Calculated properties

[r2SCAN meta-GGA] trigonal In2GaAs2Sb in P3m1, #156, neutral V_In (site 4 of 4), periodic cell with 36 atoms (remark: doubtful: the moment doesn't fit the electron count, so bands are partly filled on this k-mesh): total spin magnetic moment of the cell = 0.589 μ_B, highest spin magnetic moment among all atomic sites = 0.133 μ_B
[DFT (PBE)] Ge3Si in P63mc, (10-10) surface, 7.0 Å film, hydrogen-capped: film thickness t between the outermost non-hydrogen atom centers = 5.731 angstrom, minimum interatomic distance excluding H atoms = 2.417 angstrom